P at the fcc Ir Σ9 (114)[1-10] symmetric tilt GB, substituting for Ir 1.5 Å from the boundary plane, one solute atom per 1.25 nm² by r²SCAN (remark: this method missed its lab check) → segregation energy from a substitutional site in bulk Ir (negative if bound) -1.29 eV